Compound & System & Method & Remark & Result \\
\hline
GaN (P63mc) at a doping level of 1.2×10²¹ cm⁻³ (2.78% substitution of Ga by Sn) & without spin-orbit coupling, periodic arrangement of neutral dopant atoms, undoped bulk r2SCAN cell dimensions & TASK on r2SCAN geometries & not checked against measurements & electron–dopant scattering potential (rms matrix element × cell volume) for states 0.61 Å⁻¹ apart and 1.21 eV from the band edge 180 eV Å³ \\
4H-SiC (P63mc) with Sb on 2.08% of the C sites (1.0×10²¹ cm⁻³) & periodic array of neutral dopants, site beside 4 Si (hexagonal), at the undoped r2SCAN lattice, site symmetry 3m, no spin-orbit coupling & HSE06 on r2SCAN geometries & not checked against measurements; another form is close in energy, and other methods may prefer it & electron–dopant scattering potential (rms matrix element × cell volume) for states 1.18 Å⁻¹ apart and 0.00 eV from the band edge 100 eV Å³ \\
SnO2 (space group P42/mnm) with 2.08% of the Sn atoms replaced by Zr (5.7×10²⁰ cm⁻³) & without spin-orbit coupling, periodic arrangement of neutral dopant atoms, undoped bulk r2SCAN cell dimensions & LAK on r2SCAN geometries & not checked against measurements & electron–dopant scattering potential (rms matrix element × cell volume) for states 0.57 Å⁻¹ apart and 1.07 eV from the band edge 62 eV Å³ \\
Nb-doped InGaZnO4 (R3m, 11.1% of Zn sites substituted, 1.4×10²¹ cm⁻³) & Ga and Zn on separate crystal planes, periodically arranged neutral dopants, cell fixed to the undoped r2SCAN one, spin-orbit interaction omitted & DFT (r2SCAN) & not checked against measurements & electron–dopant scattering potential (rms matrix element × cell volume) for states 0.73 Å⁻¹ apart and 1.51 eV from the band edge 11 eV Å³ \\
ZnO (P63mc) with Sr on 6.25% of the Zn sites (2.6×10²¹ cm⁻³) & periodic array of neutral dopants, at the undoped r2SCAN lattice, no spin-orbit coupling & DFT (r2SCAN) & not checked against measurements & electron–dopant scattering potential (rms matrix element × cell volume) for states 0.60 Å⁻¹ apart and 1.05 eV from the band edge 57 eV Å³ \\
silicon (space group Fd-3m) substitutionally doped with lead to 7.7×10²⁰ atoms/cm³ (1.56 atomic percent) & without spin-orbit coupling, periodic arrangement of neutral dopant atoms, undoped bulk r2SCAN cell dimensions & DFT (r2SCAN) & not checked against measurements & electron–dopant scattering potential (rms matrix element × cell volume) for states 0.58 Å⁻¹ apart and 0.04 eV from the band edge 27 eV Å³ \\
W-doped InGaZnO4 (R3m, 25% of In sites substituted, 3.1×10²¹ cm⁻³) & Ga and Zn on separate crystal planes, periodically arranged neutral dopants, cell fixed to the undoped r2SCAN one, spin-orbit interaction omitted & TASK on r2SCAN geometries & not checked against measurements; dopant states pin the Fermi level, so the carrier count is an estimate & electron–dopant scattering potential (rms matrix element × cell volume) for states 1.12 Å⁻¹ apart and 2.69 eV from the band edge 17 eV Å³ \\
monoclinic β-Ga2O3 (C2/m) with 2.78% of the O atoms replaced by S (1.6×10²¹ cm⁻³) & periodic array of neutral dopants, site beside 3 Ga (1 of them tetrahedral), at the undoped r2SCAN lattice, no spin-orbit coupling & DFT (r2SCAN) & not checked against measurements & electron–dopant scattering potential (rms matrix element × cell volume) for states 0.67 Å⁻¹ apart and 1.21 eV from the band edge 15 eV Å³ \\
Si3Ge:Te (P-4m2, [Te] = 7.5×10²⁰ cm⁻³, 6.25% of Ge sites) & ordered alloy, periodically repeated neutral dopants, lattice constants fixed at the undoped r2SCAN values, no SOC & HSE06 on r2SCAN geometries & not checked against measurements & electron–dopant scattering potential (rms matrix element × cell volume) for states 0.57 Å⁻¹ apart and 0.21 eV from the band edge 63 eV Å³ \\
Bi-doped SiGe (F-43m, 7.3×10²⁰ cm⁻³, 3.12% of Si sites substituted) & ordered alloy, periodically repeated neutral dopants, lattice constants fixed at the undoped r2SCAN values, no SOC & TASK on r2SCAN geometries & not checked against measurements & electron–dopant scattering potential (rms matrix element × cell volume) for states 0.57 Å⁻¹ apart and 0.04 eV from the band edge 68 eV Å³ \\
InP:Si (F-43m, [Si] = 1.2×10²¹ cm⁻³, 6.25% of the In sublattice) & without spin-orbit coupling, r2SCAN+rVV10 cell size and shape kept as before doping, periodically spaced neutral dopants & LAK on r2SCAN geometries & not checked against measurements & electron–dopant scattering potential (rms matrix element × cell volume) for states 1.07 Å⁻¹ apart and 0.81 eV from the band edge 53 eV Å³ \\
hexagonal 2H-WS2 (P63/mmc) with S sites 2.08% occupied by Br (7.7×10²⁰ dopants/cm³) & neutral dopants periodically arranged in the layered bulk, cell fixed to the undoped r2SCAN+rVV10 one, spin-orbit interaction omitted & r2SCAN on r2SCAN+rVV10 geometries & not checked against measurements; its carriers are neither clearly free nor bound & electron–dopant scattering potential (rms matrix element × cell volume) for states 0.66 Å⁻¹ apart and 0.00 eV from the band edge 52 eV Å³ \\
Si3Ge (P-4m2) doped with phosphorus to 1.5×10²¹ atoms/cm³ (occupying 12.5% of the Ge sites) & ordered alloy, periodically repeated neutral dopants, lattice constants fixed at the undoped r2SCAN values, no SOC & LAK on r2SCAN geometries & not checked against measurements & electron–dopant scattering potential (rms matrix element × cell volume) for states 1.14 Å⁻¹ apart and 0.20 eV from the band edge 26 eV Å³ \\
β-Ga2O3 (C2/m) with Mo on 2.5% of the Ga sites (9.5×10²⁰ cm⁻³) & periodic array of neutral dopants, site beside 6 O, at the undoped r2SCAN lattice, no spin-orbit coupling & TASK on r2SCAN geometries & not checked against measurements & electron–dopant scattering potential (rms matrix element × cell volume) for states 0.67 Å⁻¹ apart and 1.19 eV from the band edge 35 eV Å³ \\
Mo-doped β-Ga2O3 (C2/m, 1.67% of Ga sites substituted, 6.3×10²⁰ cm⁻³) & r2SCAN cell dimensions of the dopant-free crystal, periodic neutral dopants on 6-coordinate sites with O ligands, spin-orbit effects excluded & TASK on r2SCAN geometries & not checked against measurements & electron–dopant scattering potential (rms matrix element × cell volume) for states 0.56 Å⁻¹ apart and 0.92 eV from the band edge 34 eV Å³ \\
Sb-doped SiGe (F-43m, 8.7×10²⁰ cm⁻³, 3.7% of Ge sites substituted) & ordered alloy, periodically repeated neutral dopants, lattice constants fixed at the undoped r2SCAN values, no SOC & LAK on r2SCAN geometries & not checked against measurements & electron–dopant scattering potential (rms matrix element × cell volume) for states 1.07 Å⁻¹ apart and 0.12 eV from the band edge 21 eV Å³ \\
GaN (P63mc) with O on 2.08% of the N sites (9.2×10²⁰ cm⁻³) & periodic array of neutral dopants, at the undoped r2SCAN lattice, no spin-orbit coupling & LAK on r2SCAN geometries & not checked against measurements & electron–dopant scattering potential (rms matrix element × cell volume) for states 0.61 Å⁻¹ apart and 1.21 eV from the band edge 120 eV Å³ \\
4H-SiC (P63mc) with P on 0.781% of the Si sites (3.8×10²⁰ cm⁻³) & periodic array of neutral dopants, site beside 4 C (quasi-cubic), at the undoped r2SCAN lattice, site symmetry 3m, no spin-orbit coupling & LAK on r2SCAN geometries & not checked against measurements; another form is close in energy, and other methods may prefer it & electron–dopant scattering potential (rms matrix element × cell volume) for states 1.18 Å⁻¹ apart and 0.00 eV from the band edge 21 eV Å³ \\
N-doped 3C-SiC (F-43m, 4.5×10²⁰ cm⁻³, 0.926% of C sites substituted) & without spin-orbit coupling, periodic arrangement of neutral dopant atoms, undoped bulk r2SCAN cell dimensions & TASK on r2SCAN geometries & not checked against measurements & electron–dopant scattering potential (rms matrix element × cell volume) for states 1.44 Å⁻¹ apart and 0.00 eV from the band edge 46 eV Å³ \\
aluminum-doped P6₃mc ZnO with 1.39% substitution on the zinc sublattice (5.9×10²⁰ dopant atoms/cm³) & without spin-orbit coupling, periodic arrangement of neutral dopant atoms, undoped bulk r2SCAN cell dimensions & LAK on r2SCAN geometries & not checked against measurements & electron–dopant scattering potential (rms matrix element × cell volume) for states 0.40 Å⁻¹ apart and 0.54 eV from the band edge 45 eV Å³ \\
Te-doped InAs (F-43m, 5.6×10²⁰ cm⁻³, 3.12% of As sites substituted) & without spin-orbit coupling, r2SCAN+rVV10 cell size and shape kept as before doping, periodically spaced neutral dopants & TASK on r2SCAN geometries & not checked against measurements & electron–dopant scattering potential (rms matrix element × cell volume) for states 0.90 Å⁻¹ apart and 1.27 eV from the band edge 52 eV Å³ \\
3C-SiC (F-43m) with Ge on 3.7% of the Si sites (1.8×10²¹ cm⁻³) & periodic array of neutral dopants, at the undoped r2SCAN lattice, no spin-orbit coupling & DFT (r2SCAN) & not checked against measurements & electron–dopant scattering potential (rms matrix element × cell volume) for states 0.96 Å⁻¹ apart and 0.89 eV from the band edge 5 eV Å³ \\
GaN (P63mc) with S on 2.08% of the N sites (9.2×10²⁰ cm⁻³) & periodic array of neutral dopants, at the undoped r2SCAN lattice, no spin-orbit coupling & DFT (r2SCAN) & not checked against measurements & electron–dopant scattering potential (rms matrix element × cell volume) for states 0.61 Å⁻¹ apart and 1.21 eV from the band edge 35 eV Å³ \\
SnO2 (tetragonal, P42/mnm) with 4.17% Ti occupancy of the Sn site (1.1×10²¹ cm⁻³) & without spin-orbit coupling, periodic arrangement of neutral dopant atoms, undoped bulk r2SCAN cell dimensions & LAK on r2SCAN geometries & not checked against measurements & electron–dopant scattering potential (rms matrix element × cell volume) for states 0.65 Å⁻¹ apart and 1.50 eV from the band edge 83 eV Å³ \\
heavily antimony-doped 4H-SiC (P6_3mc) with 0.781% silicon-site substitution (3.8×10²⁰ cm⁻³) & neutral dopant in a periodic supercell, hexagonal site with 4 C neighbors, undoped r2SCAN lattice parameters, 3m site symmetry, without SOC & DFT (r2SCAN) & not checked against measurements; another form is close in energy, and other methods may prefer it & electron–dopant scattering potential (rms matrix element × cell volume) for states 1.18 Å⁻¹ apart and 0.00 eV from the band edge 6 eV Å³ \\
GaAs:B (F-43m, [B] = 1.4×10²¹ cm⁻³, 6.25% of the Ga sublattice) & without spin-orbit coupling, periodic arrangement of neutral dopant atoms, undoped bulk r2SCAN cell dimensions & TASK on r2SCAN geometries & not checked against measurements & electron–dopant scattering potential (rms matrix element × cell volume) for states 1.11 Å⁻¹ apart and 0.41 eV from the band edge 32 eV Å³ \\
W-doped InGaZnO4 (R3m, 11.1% of In sites substituted, 1.4×10²¹ cm⁻³) & Ga and Zn on separate crystal planes, periodically arranged neutral dopants, cell fixed to the undoped r2SCAN one, site point group m, spin-orbit interaction omitted & TASK on r2SCAN geometries & not checked against measurements; dopant states pin the Fermi level, so the carrier count is an estimate & electron–dopant scattering potential (rms matrix element × cell volume) for states 0.73 Å⁻¹ apart and 1.51 eV from the band edge 52 eV Å³ \\
F-doped β-Ga2O3 (C2/m, 1.11% of O sites substituted, 6.3×10²⁰ cm⁻³) & periodically repeated neutral dopants, site with 3 Ga neighbors (1 tetrahedrally coordinated), r2SCAN lattice constants of the pristine host, site symmetry m, no SOC & LAK on r2SCAN geometries & not checked against measurements; another form is close in energy, and other methods may prefer it & electron–dopant scattering potential (rms matrix element × cell volume) for states 0.56 Å⁻¹ apart and 0.92 eV from the band edge 60 eV Å³ \\
silicon (space group Fd-3m) substitutionally doped with tin to 7.7×10²⁰ atoms/cm³ (1.56 atomic percent) & without spin-orbit coupling, periodic arrangement of neutral dopant atoms, undoped bulk r2SCAN cell dimensions & DFT (r2SCAN) & not checked against measurements & electron–dopant scattering potential (rms matrix element × cell volume) for states 0.58 Å⁻¹ apart and 0.04 eV from the band edge 9 eV Å³ \\
InGaZnO4 (R3m) with La on 25% of the In sites (3.1×10²¹ cm⁻³) & crystal with Ga and Zn in separate layers, periodic array of neutral dopants, at the undoped r2SCAN lattice, no spin-orbit coupling & DFT (r2SCAN) & not checked against measurements & electron–dopant scattering potential (rms matrix element × cell volume) for states 1.12 Å⁻¹ apart and 2.69 eV from the band edge 19 eV Å³ \\
InAs (F-43m) with Y on 6.25% of the In sites (1.1×10²¹ cm⁻³) & periodic array of neutral dopants, at the undoped r2SCAN+rVV10 lattice, no spin-orbit coupling & HSE06 on r2SCAN geometries & not checked against measurements & electron–dopant scattering potential (rms matrix element × cell volume) for states 1.03 Å⁻¹ apart and 1.19 eV from the band edge 100 eV Å³ \\
Sb-doped SiGe (F-43m, 7.3×10²⁰ cm⁻³, 3.12% of Si sites substituted) & ordered alloy, periodically repeated neutral dopants, lattice constants fixed at the undoped r2SCAN values, no SOC & LAK on r2SCAN geometries & not checked against measurements & electron–dopant scattering potential (rms matrix element × cell volume) for states 0.57 Å⁻¹ apart and 0.04 eV from the band edge 4 eV Å³ \\